When Ru(EtCp)2 adsorbed on amorphous HfO2 with 6.7 OH per nm² (coverage 0.84 per nm², intact) is calculated with r2SCAN+rVV10 (remark: one small patch, and a learned potential made the glass), the shortest adsorbate-surface H(ads)···Hf(surf) contact (non-bonded) is 2.96 Å and the largest change in d(Ru–C) from the free to the adsorbed molecule is 0.013 Å.
When an O atom (bonded to 1 In and 3 Zn; 3.49 Å from the defect) at interstitial H (charge -1; as a hydroxyl; nearest metals In at 2.4 Å, Zn at 2.5 Å, In at 2.6 Å, Zn at 2.6 Å and Ga at 3.5 Å) in amorphous 1:1:4 indium-gallium-zinc oxide is calculated with r2SCAN (remark: such values missed their lab check; a learned potential made the glass; it may ionize in a larger cell; metals trap two of the electrons, and in HSE06 such forms are almost never as stable as charge +1), the C_Q(¹⁷O) is 3.00 MHz and the EFG asymmetry parameter η is 0.49.
We ran RPBE on a regular Si-O bond near the interface of SiO2 on the polar faces of 4H-SiC (1.7 Å into the amorphous SiO2 from interface 1, the Si face, (0001), of 4H-SiC against SiO2, total charge 0, reaction: Si-O + H2 → Si-H + H-O) (remark: one path at one site in one model; not checked against measurements) and found that its IS energy referenced to the separated reactants, neutral site and gas-phase H2 is 1.11 eV, its saddle-point energy relative to the neutral site and H2 at infinite separation is 3.81 eV and its energy change from the isolated neutral site and gaseous H2 to the final state is 2.78 eV.
We ran LAK ΔSCF on r2SCAN geometries on a Zn atom (neighbours O at 2.07, 2.08, 2.11, 2.16 and 2.16 Å; nearest metal Zn at 2.71 Å; 3.2 Å from the defect) at interstitial H (charge +1; as a hydroxyl; nearest metals Zn at 2.4 Å, In at 2.7 Å, In at 2.9 Å, Zn at 2.9 Å and In at 2.9 Å) in amorphous InGaZnO4 (remark: not checked against measurements; a learned potential made the glass; includes a lasting rearrangement of the glass; without the cell's charged background, about 0.2 eV higher per unit of positive charge) and found that its Zn 2p XPS binding energy shift vs. the mean over Zn atoms in the defect-free film is 0.32 eV.